| Formula | Symmetry | System | Functional | Isotropic hyperfine interaction with the oxygen-17 nucleus [MHz] | Anisotropic ¹⁷O hyperfine coupling constant b (A∥ = a + 2b) [MHz] | ¹⁷O quadrupole coupling constant [MHz] | Spin-up minus spin-down electron count in the atom's Voronoi cell [electrons] |
|---|---|---|---|---|---|---|---|
| monoclinic HfO2 | P21/c | C on O's site next to W on Hf's site, charge -1, spin 1/2, on the O site with 4 Hf at a mean 2.20 Å, about C1 symmetry, nucleus: O with 3 Hf at 2.06 to 2.10 Å and 1 W at 2.71 Å, 2.71 Å from the atom with the most spin | PBEsol on HSE06 geometries | -18.1 | -3.61 | 1.25 | 0.031 |